When Be2GeSiN4 (Pm) is calculated with r2SCANh, the net spin moment is 0.00 μ_B/atom.

When Nd<sub>3</sub>Os<sub>2</sub>P<sub>6</sub>Ru<sub>4</sub> (I4/mmm) is calculated with DFT-r2SCAN (remark: 4f moments left out), the net spin moment is 0.00 μ_B/atom.

We ran r2SCAN+rVV10 on Sb<sub>5</sub>Zr<sub>4</sub> (P6<sub>3</sub>/mcm) and found that its net spin moment is 0.00 μ_B/atom.

When FGdO (Pnma) is calculated with DFT-HSE06, the net spin moment is 0.00 μ_B/atom.

When AsGdPt (P-6m2) is calculated with DFT-r2SCAN, the net spin moment is 2.39 μ_B/atom.

We ran r2SCAN+rVV10 on F<sub>7</sub>InTe (P2<sub>1</sub>) and found that its net spin moment is 0.00 μ_B/atom.

We ran r2SCAN+rVV10 on Na<sub>3</sub>S<sub>4</sub>Ta (I-43m) and found that its net spin moment is 0.00 μ_B/atom.

When Rh2GaPb (P63/mmc) is calculated with DFT-r2SCAN, the net spin moment is 0.00 μ_B/atom.

We ran DFT-r2SCAN on NNi<sub>3</sub>Pt (Pm-3m) and found that its net spin moment is 0.32 μ_B/atom.

We ran DFT-r2SCAN on La8Sb3I8 (P-3m1) and found that its net spin moment is 0.10 μ_B/atom.

When Na<sub>2</sub>S (P2<sub>1</sub>/m) is calculated with DFT-r2SCAN, the net spin moment is 0.00 μ_B/atom.

We ran r2SCAN+D4 on HLuO<sub>2</sub> (Pnma) and found that its net spin moment is 0.00 μ_B/atom.